DFT results

Calculations on lanthanum titanium trioxide (space group P3m1) with PBE yield a formation energy per atom of -2.89 eV/atom.

Calculations on HfTa3Si4 (space group Pmmm) with PBEsol yield a formation energy per atom of -0.36 eV/atom.

With PBEsol, we obtain for In2GaNAs2 (space group Imm2) a formation energy per atom of -0.01 eV/atom.

Calculations on ordered Sn0.125Si0.875 (space group P-43m) with PBE yield a formation energy per atom of 0.08 eV/atom.

With r2SCAN+rVV10, we obtain for TiWTe4 (space group P-6m2) (remark: doubtful: it includes the strain energy of another functional's geometry) a formation energy per atom of -0.38 eV/atom.

Calculations on B2NP (space group P3m1) with PBE yield a formation energy per atom of -0.25 eV/atom.

With vdW-DF, we obtain for LaCoInGa (space group Cmmm) a formation energy per atom of -0.31 eV/atom.

Calculations on Sr2HfPbO6 (space group P4/mmm) with SevenNet-0 (machine-learned potential) yield a formation energy per atom of -2.52 eV/atom.

Calculations on AgAlSeS (space group I2_12_12_1) with LAK (remark: doubtful: it includes the strain energy of another functional's geometry) yield a formation energy per atom of -0.86 eV/atom.

Calculations on cubic niobium nitride with PBEsol yield a formation energy per atom of -1.20 eV/atom. Experimentally, NbN (phase not stated) has a formation enthalpy of -246.86 kJ/mol (298 K).

Calculations on ordered PdGe0.25Si0.75 (space group R3) with SevenNet-0 (machine-learned potential) yield a formation energy per atom of -0.48 eV/atom.

With PBEsol, we obtain for TiCoCu2Al8 (space group P422) a formation energy per atom of -0.17 eV/atom.